DFT results

At the PET-OMat-S (machine-learned potential) level, monoclinic PbMgSnHgTe4 (P2/m, no. 10) (remark: doubtful: the cell and its end members may not have kept one structure) shows an energy of mixing from PbSn2HgTe4 and PbMg2HgTe4 in the P2/m structure of 17.53 meV/atom.